Simulation summary

Calculations on Cs3ScB2O6 (P21) (temperature: 300) with Boltzmann equation in PET-MAD, on a structure that the potential relaxed and DFT didn't yield a mean phonon thermal conductivity κ_ph at room temperature from the Peierls-Boltzmann equation with a learned interatomic potential of 0.49 W/(m K), a κ_ph at room temperature along the most thermally conductive direction, from the BTE using a machine learning potential (MLP) of 0.59 W/(m K), a lattice thermal conductivity along the least conductive direction at room temperature (BTE, machine-learned potential) of 0.36 W/(m K), a lattice thermal conductivity anisotropy ratio κ_max/κ_min at room temperature (BTE, machine-learned potential) of 1.62, a direction-averaged LTC in the isotopically pure limit at room temperature (MLP-based phonon BTE) of 0.49 W/(m K) and an avg. phonon linewidth/frequency (300 K, BTE, ML potential) of 6.07 %.
With Boltzmann equation in PET-MAD, on a structure that the potential relaxed and DFT didn't, we obtain for MgSc2O4 (Fd-3m) (temperature: 300) a mean phonon thermal conductivity κ_ph at room temperature from the Peierls-Boltzmann equation with a learned interatomic potential of 23.21 W/(m K), a κ_ph at room temperature along the most thermally conductive direction, from the BTE using a machine learning potential (MLP) of 23.21 W/(m K), a lattice thermal conductivity along the least conductive direction at room temperature (BTE, machine-learned potential) of 23.21 W/(m K), a lattice thermal conductivity anisotropy ratio κ_max/κ_min at room temperature (BTE, machine-learned potential) of 1.00, a direction-averaged LTC in the isotopically pure limit at room temperature (MLP-based phonon BTE) of 23.39 W/(m K) and an avg. phonon linewidth/frequency (300 K, BTE, ML potential) of 1.03 %.
Calculations on Be4PoTe3 (P-43m) (temperature: 300) with Boltzmann equation in PET-MAD, on a structure that the potential relaxed and DFT didn't yield a mean phonon thermal conductivity κ_ph at room temperature from the Peierls-Boltzmann equation with a learned interatomic potential of 39.90 W/(m K), a κ_ph at room temperature along the most thermally conductive direction, from the BTE using a machine learning potential (MLP) of 39.90 W/(m K), a lattice thermal conductivity along the least conductive direction at room temperature (BTE, machine-learned potential) of 39.90 W/(m K), a lattice thermal conductivity anisotropy ratio κ_max/κ_min at room temperature (BTE, machine-learned potential) of 1.00, a direction-averaged LTC in the isotopically pure limit at room temperature (MLP-based phonon BTE) of 50.83 W/(m K) and an avg. phonon linewidth/frequency (300 K, BTE, ML potential) of 0.39 %.
With Boltzmann equation in PET-MAD, on a structure that the potential relaxed and DFT didn't, we obtain for ThAsH (I41md) (temperature: 300) a mean phonon thermal conductivity κ_ph at room temperature from the Peierls-Boltzmann equation with a learned interatomic potential of 12.82 W/(m K), a κ_ph at room temperature along the most thermally conductive direction, from the BTE using a machine learning potential (MLP) of 13.87 W/(m K), a lattice thermal conductivity along the least conductive direction at room temperature (BTE, machine-learned potential) of 10.70 W/(m K), a lattice thermal conductivity anisotropy ratio κ_max/κ_min at room temperature (BTE, machine-learned potential) of 1.30, a direction-averaged LTC in the isotopically pure limit at room temperature (MLP-based phonon BTE) of 12.83 W/(m K) and an avg. phonon linewidth/frequency (300 K, BTE, ML potential) of 1.03 %.
With Boltzmann equation in PET-MAD, on a structure that the potential relaxed and DFT didn't, we obtain for BeGa2Se4 (I-4) (temperature: 300) a mean phonon thermal conductivity κ_ph at room temperature from the Peierls-Boltzmann equation with a learned interatomic potential of 11.34 W/(m K), a κ_ph at room temperature along the most thermally conductive direction, from the BTE using a machine learning potential (MLP) of 12.41 W/(m K), a lattice thermal conductivity along the least conductive direction at room temperature (BTE, machine-learned potential) of 10.81 W/(m K), a lattice thermal conductivity anisotropy ratio κ_max/κ_min at room temperature (BTE, machine-learned potential) of 1.15, a direction-averaged LTC in the isotopically pure limit at room temperature (MLP-based phonon BTE) of 11.84 W/(m K) and an avg. phonon linewidth/frequency (300 K, BTE, ML potential) of 0.63 %.
With Boltzmann equation in PET-MAD, on a structure that the potential relaxed and DFT didn't, we obtain for ScAlO3 (Pnma) (temperature: 300) a mean phonon thermal conductivity κ_ph at room temperature from the Peierls-Boltzmann equation with a learned interatomic potential of 11.88 W/(m K), a κ_ph at room temperature along the most thermally conductive direction, from the BTE using a machine learning potential (MLP) of 13.05 W/(m K), a lattice thermal conductivity along the least conductive direction at room temperature (BTE, machine-learned potential) of 11.11 W/(m K), a lattice thermal conductivity anisotropy ratio κ_max/κ_min at room temperature (BTE, machine-learned potential) of 1.17, a direction-averaged LTC in the isotopically pure limit at room temperature (MLP-based phonon BTE) of 11.89 W/(m K) and an avg. phonon linewidth/frequency (300 K, BTE, ML potential) of 1.16 %.
Calculations on silver ferrite (R-3m) (temperature: 300) with Boltzmann equation in PET-OMat, on a structure that the potential relaxed and DFT didn't yield a mean phonon thermal conductivity κ_ph at room temperature from the Peierls-Boltzmann equation with a learned interatomic potential of 20.04 W/(m K), a κ_ph at room temperature along the most thermally conductive direction, from the BTE using a machine learning potential (MLP) of 25.99 W/(m K), a lattice thermal conductivity along the least conductive direction at room temperature (BTE, machine-learned potential) of 17.06 W/(m K), a lattice thermal conductivity anisotropy ratio κ_max/κ_min at room temperature (BTE, machine-learned potential) of 1.52, a direction-averaged LTC in the isotopically pure limit at room temperature (MLP-based phonon BTE) of 20.24 W/(m K) and an avg. phonon linewidth/frequency (300 K, BTE, ML potential) of 1.62 %.
Calculations on Ag2GeTe3 (Cmc21) (temperature: 300) with Boltzmann equation in PET-MAD, on a structure that the potential relaxed and DFT didn't yield a mean phonon thermal conductivity κ_ph at room temperature from the Peierls-Boltzmann equation with a learned interatomic potential of 0.70 W/(m K), a κ_ph at room temperature along the most thermally conductive direction, from the BTE using a machine learning potential (MLP) of 0.77 W/(m K), a lattice thermal conductivity along the least conductive direction at room temperature (BTE, machine-learned potential) of 0.62 W/(m K), a lattice thermal conductivity anisotropy ratio κ_max/κ_min at room temperature (BTE, machine-learned potential) of 1.23, a direction-averaged LTC in the isotopically pure limit at room temperature (MLP-based phonon BTE) of 0.70 W/(m K) and an avg. phonon linewidth/frequency (300 K, BTE, ML potential) of 5.49 %.
With Boltzmann equation in PET-MAD, on a structure that the potential relaxed and DFT didn't, we obtain for Y2Pt2O5 (P42/m) (temperature: 300, grain: 50) a mean phonon thermal conductivity κ_ph at room temperature from the Peierls-Boltzmann equation with a learned interatomic potential of 5.93 W/(m K), a κ_ph at room temperature along the most thermally conductive direction, from the BTE using a machine learning potential (MLP) of 7.56 W/(m K), a lattice thermal conductivity along the least conductive direction at room temperature (BTE, machine-learned potential) of 5.11 W/(m K), a lattice thermal conductivity anisotropy ratio κ_max/κ_min at room temperature (BTE, machine-learned potential) of 1.48, a direction-averaged LTC in the isotopically pure limit at room temperature (MLP-based phonon BTE) of 5.94 W/(m K) and an avg. phonon linewidth/frequency (300 K, BTE, ML potential) of 1.82 %.
With Boltzmann equation in PET-MAD, on a structure that the potential relaxed and DFT didn't, we obtain for Mg3WO6 (R3) (temperature: 300) a mean phonon thermal conductivity κ_ph at room temperature from the Peierls-Boltzmann equation with a learned interatomic potential of 6.59 W/(m K), a κ_ph at room temperature along the most thermally conductive direction, from the BTE using a machine learning potential (MLP) of 6.72 W/(m K), a lattice thermal conductivity along the least conductive direction at room temperature (BTE, machine-learned potential) of 6.53 W/(m K), a lattice thermal conductivity anisotropy ratio κ_max/κ_min at room temperature (BTE, machine-learned potential) of 1.03, a direction-averaged LTC in the isotopically pure limit at room temperature (MLP-based phonon BTE) of 6.65 W/(m K) and an avg. phonon linewidth/frequency (300 K, BTE, ML potential) of 1.74 %.
With Boltzmann equation in PET-MAD, on a structure that the potential relaxed and DFT didn't, we obtain for Cs2TlBiTe3 (P213) (temperature: 300) a mean phonon thermal conductivity κ_ph at room temperature from the Peierls-Boltzmann equation with a learned interatomic potential of 0.25 W/(m K), a κ_ph at room temperature along the most thermally conductive direction, from the BTE using a machine learning potential (MLP) of 0.25 W/(m K), a lattice thermal conductivity along the least conductive direction at room temperature (BTE, machine-learned potential) of 0.25 W/(m K), a lattice thermal conductivity anisotropy ratio κ_max/κ_min at room temperature (BTE, machine-learned potential) of 1.00, a direction-averaged LTC in the isotopically pure limit at room temperature (MLP-based phonon BTE) of 0.25 W/(m K) and an avg. phonon linewidth/frequency (300 K, BTE, ML potential) of 5.36 %.
Calculations on Zr2Co2SnTe (P-4m2) (temperature: 300) with Boltzmann equation in PET-MAD, on a structure that the potential relaxed and DFT didn't yield a mean phonon thermal conductivity κ_ph at room temperature from the Peierls-Boltzmann equation with a learned interatomic potential of 15.90 W/(m K), a κ_ph at room temperature along the most thermally conductive direction, from the BTE using a machine learning potential (MLP) of 16.08 W/(m K), a lattice thermal conductivity along the least conductive direction at room temperature (BTE, machine-learned potential) of 15.81 W/(m K), a lattice thermal conductivity anisotropy ratio κ_max/κ_min at room temperature (BTE, machine-learned potential) of 1.02, a direction-averaged LTC in the isotopically pure limit at room temperature (MLP-based phonon BTE) of 16.78 W/(m K) and an avg. phonon linewidth/frequency (300 K, BTE, ML potential) of 0.62 %.